compound, symmetry, theory, result, measured
MnP-type MoAs, -, r2SCAN+rVV10, volumetric mass density 8.80 g/cm3; E_coh 4.82 eV atom⁻¹; electronic DOS g(E_F) 0.496 per eV per atom, -
CuNi3V4Te8, Pm, r2SCAN+rVV10, volumetric mass density 6.79 g/cm3; energy above the lowest-energy combination of other phases 45 meV/atom; E_coh 4.04 eV atom⁻¹; electronic DOS g(E_F) 0.51 per eV per atom, -
LaGaTe3, Pmn2_1, r2SCAN+rVV10, volumetric mass density 6.12 g/cm3; energy above the lowest-energy combination of other phases 33 meV/atom; E_coh 4.07 eV atom⁻¹, LaGaTe3 (hexagonal): density 6.41 g/cm³ (X-ray density)
YCr, Pbcm, DFT-r2SCAN, volumetric mass density 4.97 g/cm3; energy above the lowest-energy combination of other phases 54 meV/atom; E_coh 3.75 eV atom⁻¹; electronic DOS g(E_F) 0.55 per eV per atom, -
TlGaSe2, C2/m, r2SCAN+rVV10, volumetric mass density 6.47 g/cm3; E_coh 3.32 eV atom⁻¹, "TlGaSe2 (C2/c): density 6.34 g/cm³ (single crystal, 293 K)"
perovskite CaMoO3, -, r2SCAN+rVV10, volumetric mass density 5.21 g/cm3; energy above the lowest-energy combination of other phases 28 meV/atom; E_coh 6.02 eV atom⁻¹; electronic DOS g(E_F) 0.26 per eV per atom, "density 5.171 g/cm³ (perovskite type, X-ray cell volume)"
Bi2PoTe2, C2/m, r2SCAN+rVV10, volumetric mass density 8.24 g/cm3; energy above the lowest-energy combination of other phases -1 meV/atom; E_coh 2.75 eV atom⁻¹, -
Ti2WO6, P4_2/mnm, r2SCAN+U, volumetric mass density 6.39 g/cm3; energy above the lowest-energy combination of other phases 20 meV/atom, -
Ba2MgMn2Zn5Ge2As2, I4/mmm, DFT-r2SCAN, volumetric mass density 5.84 g/cm3; energy above the lowest-energy combination of other phases 69 meV/atom; E_coh 2.87 eV atom⁻¹; electronic DOS g(E_F) 0.12 per eV per atom, -
CaMo, P4/nmm, DFT-r2SCAN, volumetric mass density 3.86 g/cm3; energy above the lowest-energy combination of other phases 42 meV/atom; E_coh 3.82 eV atom⁻¹; electronic DOS g(E_F) 0.52 per eV per atom, -
Nb2Te5, Cmcm, r2SCAN+rVV10, volumetric mass density 6.81 g/cm3; energy above the lowest-energy combination of other phases 174 meV/atom; E_coh 4.04 eV atom⁻¹; electronic DOS g(E_F) 0.53 per eV per atom, -
GeRu2O6, Pbcn, DFT-r2SCAN, volumetric mass density 6.83 g/cm3; energy above the lowest-energy combination of other phases 75 meV/atom; E_coh 5.05 eV atom⁻¹, -
MnRuO3(SO4), Cmc2_1, r2SCAN+U+rVV10, volumetric mass density 2.75 g/cm3; energy above the lowest-energy combination of other phases 165 meV/atom, -
TaF, Pm-3m, DFT-r2SCAN, volumetric mass density 11.71 g/cm3; energy above the lowest-energy combination of other phases 1150 meV/atom; E_coh 5.36 eV atom⁻¹; electronic DOS g(E_F) 0.56 per eV per atom, -
Bi2CuInO6, P1, r2SCAN+rVV10, volumetric mass density 8.63 g/cm3; E_coh 4.16 eV atom⁻¹, -
MoNSeO7, P-1, r2SCAN+rVV10, volumetric mass density 3.59 g/cm3; energy above the lowest-energy combination of other phases 40 meV/atom; E_coh 4.44 eV atom⁻¹, -